Simulation summary

Sc$_{6}$CoNi$_{3}$Zn$_{2}$ [I4mm, tetragonal] was studied in N12, where its density of states within about 0.4 eV of the Fermi level equals 0.723 states/eV per atom and its energy of mixing from Sc3Co2Zn and Sc3Ni2Zn in the P4/mmm structure equals -0.043 meV/atom.